Computed values

DFT-PBEsol gives Pb2KRbI6 (P4/mmm) a calculated smallest direct gap of 1.192 eV.

DFT-PBE gives ZrY2PbO6 (I-42m) (lattice parameters set to PbSc2ZrO6 values) a calculated smallest direct gap of 2.404 eV.

LAK gives Pb4SSeTe2 (P2/m) ([100], [010] shear strain component = +5.4%) a calculated smallest direct gap of 0.873 eV.

PBE0 predicts that Sc2YAlO6 (R3) has a calculated smallest direct gap of 7.116 eV.

DFT-HSE06 gives a sheet of Hf3S5Se (+0.75% biaxial strain in its plane) a calculated smallest direct gap of 2.619 eV.

PBE+D3(BJ) predicts that AlGaAsSb (P3m1) has a calculated smallest direct gap of 0.284 eV.

PW91 predicts that InY3N4 (Cmmm) has a calculated smallest direct gap of 0.849 eV.

HSE06@PBE predicts that Pt3CaSrO8 (R3m) ([11-20] axis strained uniaxially by -1.6%) has a calculated smallest direct gap of 2.676 eV.